| Compound | Space group | System | Functional | Result | experiment |
|---|---|---|---|---|---|
| trigonal Mn₃Si₂Se₆ | P3̄1c, no. 163 | transition: Curie | HSE06 fit to orders | mean-field Curie temperature from HSE06 energy mapping 151 K; Curie-Weiss temperature from HSE06 energy mapping -219 K | - |
| Fe5AlSi4 | P212121 | - | r2SCAN | formation energy from the elements -0.3 eV/atom | - |
| high-temperature clinoenstatite (MgSiO₃) | - | - | r2SCAN | theoretical density 3.10 g cm⁻³; decomposition energy ΔEd (compound minus competing phases) 7 meV per atom; E_coh 6.04 eV/atom | MgSiO3 (pyroxene): density = 3.21 g/cm³ (298 K, magnesium end-member) |
| cubic Sr₃N₂ | Ia3̄, no. 206 | - | r2SCAN | bulk modulus K 55 GPa | - |
| arsenopyrite-type RuSbTe | - | - | r2SCAN | theoretical density 8.70 g cm⁻³; decomposition energy ΔEd (compound minus competing phases) 16 meV per atom; E_coh 4.06 eV/atom | density = 8.87 g/cm³ (arsenopyrite type, 298 K, X-ray density) |
| orthorhombic Sc₄SiS₂ | Cmcm, no. 63 | - | r2SCAN | formation energy from the elements -1.5 eV/atom | - |
| Mn5B3 | I4/mcm | - | r2SCAN | shear modulus 167 GPa; modulus of elasticity 389 GPa | - |
| BiFeO4 | I41md | - | r2SCAN+U | energy gain of the lowest magnetic state found (collinear or noncollinear) over the trial's own order 0.0 meV per magnetic atom; energy gain of noncollinear order at fixed geometry 0.0 meV per magnetic atom; energy gain of noncollinear order over the lowest collinear state 0.0 meV per magnetic atom; stabilisation energy of non-coplanar magnetic order with respect to the lowest-energy planar or collinear order 0.0 meV per magnetic atom; energy of the FM state above the lowest magnetic order (collinear or noncollinear) 104 meV per magnetic atom; net magnetization after relaxing the spin orientations 0.00 T | - |